Calculated properties

The (010) surface of Hf3CN2 in Immm (6.9 Å film) was studied in DFT (PBE), where its work function equals 2.5 eV.
a (100)-oriented In2BSb3 surface in Imm2 (t_film = 8.4 Å) was studied in DFT (r2SCAN), where its electron affinity equals 4.3 eV.